First-principles data

crystal, case, functional, remark, top-interface n-type SBH change from its stoichiometric value [eV]
"MFM capacitor at V = 0 (film: Pca21 Hf₀.₅Zr₀.₅O₂ (001), both electrodes: W (110))", "abrupt-interface single-domain slab with 8 cation planes, ordered cation arrangement, film lattice imposed in plane on bcc W, zero of polarization at cubic fluorite, 1/2 O inserted at the top interface per topmost cation, P toward the top electrode", LDA on r²SCAN+rVV10 geometries, not checked against measurements, -0.50
a shorted capacitor of polar (Pca21) Hf0.5Zr0.5O2 (001) between RuAl(110) electrodes, "8 cation planes thick, ordered alloy, CsCl-type RuAl strained to fit the film, abrupt single-domain model, polarization counted from cubic fluorite, with 1/2 O added for each outermost cation at its top interface, polarized toward the top interface", LDA on r²SCAN+rVV10 geometries, not checked against measurements, 0.00
short-circuited TiN(111)/HfO₂(001)/TiN(111) capacitor with a polar Pca2_1 film and Ti-terminated electrodes, "8 cation planes thick, rock-salt TiN strained to fit the film, abrupt single-domain model, polarization counted from cubic fluorite, with 1/2 F added for each outermost cation at its top interface, polarized away from the top interface", PBEsol on r²SCAN+rVV10 geometries, not checked against measurements, 0.16
short-circuited TiN(111)/Hf₀.₅Zr₀.₅O₂(001)/TiN(111) capacitor with a polar Pca2_1 film and Ti-terminated electrodes, "8 cation planes thick, ordered alloy, rock-salt TiN strained to fit the film, abrupt single-domain model, polarization counted from cubic fluorite, with V in place of all the outermost cations and 1/2 O added for each outermost cation at its top interface, polarized away from the top interface", LDA on r²SCAN+rVV10 geometries, not checked against measurements; some inner layers became distorted; sensitive to spin; the reference film became distorted at an interface, 1.13
"MFM capacitor at V = 0 (film: Pca21 ZrO₂ (001), both electrodes: Mo (110))", "8 cation planes thick, bcc Mo strained to fit the film, abrupt single-domain model, polarization counted from cubic fluorite, with 1 O added for each outermost cation at its top interface, polarized away from the top interface", r²SCAN+rVV10, not checked against measurements, 0.28
"MFM capacitor at V = 0 (film: Pca21 ZrO₂ (001), both electrodes: W (110))", "8 cation planes thick, bcc W strained to fit the film, abrupt single-domain model, polarization counted from cubic fluorite, with 1/2 O added for each outermost cation at its top interface, polarized toward the top interface", LDA on r²SCAN+rVV10 geometries, not checked against measurements, -0.59